DFT results

Within DFT-PBE, Co₂Si₅ (P4/mmm) is found to have a V/N of 13.4 Å3/atom.